Calculated properties

When Al2CuAsSe2 (space group #119) is calculated with r2SCAN meta-GGA, the longitudinal modulus, as AMSET was given it is 120 GPa, the electronic permittivity, as AMSET was given it is 7.4, the static permittivity, as AMSET was given it is 9.4, the polar phonon's effective energy is 41 meV, the holes' deformation potential is 1.4 eV and the peak figure of merit with holes at 300 K for an assumed lattice is 0.38.
We ran r2SCAN meta-GGA on Cu2CeP2 (space group #164) (temperature: 600, carriers: holes, doping: 21) and found that its longitudinal modulus, as AMSET was given it is 178 GPa.
We ran r2SCAN meta-GGA on ZnNaPS4 (space group #82) and found that its longitudinal modulus, as AMSET was given it is 42 GPa, its electronic permittivity, as AMSET was given it is 4.2, its static permittivity, as AMSET was given it is 7.6, its polar phonon's effective energy is 24 meV, its holes' deformation potential is 0.8 eV and its share of polar phonons in the pure crystal's scattering of holes at 300 K is 84 %.
When GaKSbH (space group #156) (temperature: 300, bands: hse06, carriers: electrons, doping: 19) is calculated with strained cells' stresses (r²SCAN), the longitudinal modulus, as AMSET was given it is 54 GPa.
When SrAlSiH (space group P3m1) is calculated with strained cells' stresses (r²SCAN), the longitudinal modulus, as AMSET was given it is 115 GPa.
When germanium diphosphide (space group #55) (temperature: 300, bands: hse06, carriers: holes, doping: 19) is calculated with strained cells' stresses (r²SCAN), the longitudinal modulus, as AMSET was given it is 41 GPa.
We ran strained cells' stresses (r²SCAN) on SrCu2O2 (space group I41/amd) (temperature: 300, bands: hse06, carriers: holes, doping: 19) and found that its longitudinal modulus, as AMSET was given it is 129 GPa.
When thorium(IV) phosphide (space group #220) is calculated with strained cells' stresses (r²SCAN), the longitudinal modulus, as AMSET was given it is 191 GPa.
We ran r2SCAN meta-GGA on Mg2SrN2 (space group #164) and found that its longitudinal modulus, as AMSET was given it is 205 GPa, its electronic permittivity, as AMSET was given it is 5.4, its static permittivity, as AMSET was given it is 16.0, its polar phonon's effective energy is 54 meV, its holes' deformation potential is 3.1 eV and its mobility of holes at 300 K by AMSET along the second-best axis is 14 cm²/(V s).
When InTiTaO6 (space group Pc) (temperature: 300, bands: hse06, carriers: holes, doping: 19) is calculated with strained cells' stresses (r²SCAN), the longitudinal modulus, as AMSET was given it is 272 GPa.
We ran strained cells' stresses (r²SCAN) on AcAl2H (space group P3m1) (temperature: 300, bands: hse06, carriers: holes, doping: 19) and found that its longitudinal modulus, as AMSET was given it is 130 GPa.
When NaScTe2 (space group R-3m) (temperature: 600, bands: hse06, carriers: electrons, doping: 19) is calculated with strained cells' stresses (r²SCAN+rVV10), the longitudinal modulus, as AMSET was given it is 69 GPa.